formula & case & theory & r(Rh···Cl) of the scissile bond in the transition structure [Å] & imaginary frequency of the transition state (magnitude, rigid slab) [cm⁻¹] & net Bader charge of the adsorbate at the transition state [e] & zero-point energy correction to the forward activation energy [eV] \\
\hline
RhCl$_{2}$* → RhCl* + Cl* on Rh(111) precovered with 15.9 Si/nm² & in-plane cell area 1.01 nm² & rev-vdW-DF2 & 4.14 & 67 & -1.82 & -0.01 \\